First-principles data

Formula, Space group, Method, Atomic volume [A^3/atom]
Al2BP2As, P3m1, PET-MAD-S 1.6+D3(BJ) (machine-learned potential), 18.1